{"formula": "RbNiAsF₆", "sg": "P3", "xc": "r2SCAN", "total magnetic moment per atom [μB/atom]": 0.22}